{"compound": "marcasite-type osmium diphosphide", "system": "-1% uniaxial strain along [100]", "method": "MACE-MPA-0 (machine-learned potential)", "energy relative to the unstrained cell [meV/atom]": 1.333, "uniaxial stress, positive in tension [GPa]": -2.864}